Calculated properties

Calculations on Tl5PaS4 (space group C2/m) with r²SCAN+rVV10 yield a ρλ product along the least favorable axis of 180 ×10⁻¹⁶ Ω m².
With r²SCAN, we obtain for Al2Hf5N3 (space group R-3m) a bulk modulus B$_0$ of 181 GPa.